DFT results

Formula	Space group	System	Method	Remark	Result
RuCuAl	F-43m	Zn substituting for Al, 1 in 8	AM05	doubtful: it includes the strain energy of another functional's geometry	substitution energy E_sub 0.98 eV
Sb₄SeTe₅	P-1	Bi at the Sb position (next to 2 Se and 4 Te), 1 in 12	r2SCAN meta-GGA	-	a 4.271 angstrom; b-axis length 7.386 angstrom; c-axis lattice parameter 10.91 angstrom; average nearest-neighbor distance at the 6-coordinate dopant site 3.093 angstrom; relative variation of the volume per atom 0.614 %
TiCoNiSi₃	R3m	vanadium at the Ti position, under -1% of biaxial strain in the (0001) plane (on the ordered crystal's own axes), 1 in 4	PET-OMAD-S (machine-learned potential)	-	substitution energy E_sub 0.40 eV
GeCrTe₃	R-3	2D form, 1 layer	PBE+D3(BJ)	-	net magnetization 0.60 μB per atom
La₂PI₂	P-3m1	-	LDA (VWN)	-	density of states N(E) averaged over approximately EF ± 0.2 eV 0.366 states/eV per atom
InGaO₃(0001)	R-3	18.8 Å film	revPBE	doubtful: it includes the strain energy of another functional's geometry	surface energy per unit area 0.90 J/m2
NbTiGe₂	Cmmm	-	r2SCAN meta-GGA	doubtful: it includes the strain energy of another functional's geometry	formation energy from the elements -0.37 eV atom⁻¹
Al₄PSb₃	Cm	Te at the Sb position (site 3 of 3), 16.7% Te	DFT (PBEsol)	-	a 15.55 angstrom; b-axis length 4.266 angstrom; c-axis lattice parameter 7.323 angstrom; average nearest-neighbor distance at the 4-coordinate dopant site 2.734 angstrom; relative variation of the volume per atom 0.109 %
Fe₂CoAu(110)	Pmmm	6.4 Å film	DFT (PBEsol)	-	surface energy per unit area 1.92 J/m2
CuS2	Pa-3	Ni substituting for Cu, 1 in 8	DFT (PBE)	-	a 5.800 angstrom; average nearest-neighbor distance at the 6-coordinate dopant site 2.354 angstrom; relative variation of the volume per atom -1.115 %
FeNiB	Fmmm	-	DFT-LDA	-	density of states N(E) averaged over approximately EF ± 0.2 eV 1.018 states/eV per atom; spin polarization P close to the Fermi level -25.64 %; max. atomic spin moment ms 1.059 μ_B
Si₂CN₄(100)	Aea2	13.8 Å film	DFT (PBE)	-	surface energy per unit area 1.21 J/m2